First-principles data

compound & symmetry & theory & result \\
\hline
Ge1 K1 Rb1 S3 & No. 12 & r2SCAN+rVV10 & Ge 4p orbital occupancy per atom 2.2; S 3p orbital occupancy per atom 4.9; sulfur 3p band centre (filled states only, valence band top at zero) -1.42 eV \\
Cl1 Cu1 H2 K1 O6 Se2 & No. 13 & r2SCAN & CBM effective mass 21.00 m0 \\
Mo5 Nb1 & No. 65 & r2SCAN & lightness (L*) 82; CIELAB a* 0.00; b* coordinate in CIELAB colour space 0.00; CIELAB chroma C* 1 \\
C$_{32}$H$_{30}$CoN$_2$O$_{10}$ & No. 2 & HSE06 & calculated VBM–CBM gap 4.1 eV \\
Cu1 Er1 S2 & No. 62 & r2SCAN & Er 5d orbital occupancy per atom 1.9; Cu 3d orbital occupancy per atom 9.7; copper 3d band centre (filled states only, valence band top at zero) -1.86 eV; S 3p orbital occupancy per atom 4.8; sulfur 3p band centre (filled states only, valence band top at zero) -3.31 eV \\
Ni3 O24 P6 Sn2 V1 & No. 146 & r2SCAN+U shifted to the HSE06 gap & refractive index at 589 nm (E ⊥ c) 1.83; c-axis refractive index at 589 nm 1.89 \\
Ba2 Cu1 Sn3 & No. 69 & r2SCAN & avg. Bader charge (Ba) 1.28 e; avg. Bader charge (Cu) -0.39 e; avg. Bader charge (Sn) -0.72 e \\
Au4 Ba2 In1 Sn3 & No. 115 & r2SCAN & resistivity–mean free path product along the worst axis 25.1 ×10⁻¹⁶ Ω m² \\